Q: What does HSE06 give for vanadium at the B position in c-boron nitride (charge -1, spin 3/2, about C3v symmetry, nucleus: B with 4 N at 1.51 to 1.59 Å, 2.6 Å from the atom with the most spin, mean of 6 alike) (remark: in a test radical the isotropic part was over 25% off the all-electron value)?
A: The smallest-magnitude ¹¹B A-tensor principal component is 4.01 MHz, the intermediate-magnitude principal value of the ¹¹B hyperfine tensor is 4.28 MHz, the largest-magnitude principal value of the ¹¹B hyperfine tensor is 7.31 MHz and the core-polarization contribution to the ¹¹B isotropic hyperfine coupling constant is -0.34 MHz.